First-principles data

the aqueous cleavage of the Si-O bond of Si(OCH3)2(CH2OC(O)(CH2CH2CH3))-OCH3 by acid hydrolysis with H3O⁺ (3 further explicit waters, etchant at 1 mol/L, associative path) was studied in PBE0-D3(BJ)/SMD//B3LYP-D4 (remark: this method missed its lab check; the change with temperature is unreliable; probably too high, as the hydronium must stay beside the bond), where its base-10 logarithm of the per-bond Eyring rate in s⁻¹ at 80 °C and an etchant concentration of 1 mol L⁻¹ equals 0.7 and its base-10 logarithm of the per-bond Eyring rate in s⁻¹ at 160 °C and an etchant concentration of 1 mol L⁻¹ equals 0.9. the gas-phase dissociation Zr(MeCp)(OMe)⁺ → Zr(OMe) + MeCp⁺ was studied in ωB97M-V//ωB97X-D3(BJ) (remark: not checked against measurements; a ground state's spin is unsure), where its dissociation energy D_0 equals 6.87 eV. a periodic stack of TiO$_2$ and SnO$_2$ (001) layers sharing one rutile lattice (5/1 cation-layer stacking, stress-free) was studied in HSE06 on r2SCAN+rVV10 geometries (remark: not checked against measurements; the rutile cell can't hold a distortion that may lower it), where its relative energy vs. 0.833 rutile TiO$_2$ + 0.167 rutile SnO$_2$ equals 46.9 meV per formula unit. Within HSE06 (partly with r2SCAN force constants) + T-matrix and Boltzmann transport, a B-on-Zn substitution in indium gallium zinc oxide (ZnInGaO4) in R3m (ordered cell, q = +1, no phonon-electron scattering, n_def = 1e20 cm⁻³, isotropic average) (remark: the same calculation in r2SCAN missed its lab check on dopants that give free carriers; the defect's scattering is probably a little low; the real, disordered material conducts heat much less well) is found to have a κ$_L$ (300 K, boundary MFP 20 nm) of 4.72 W/m-K, a κ$_L$ (300 K, boundary MFP 100 nm) of 7.66 W/m-K and a κ$_L$ (300 K, boundary MFP 1000 nm) of 12.6 W/m-K.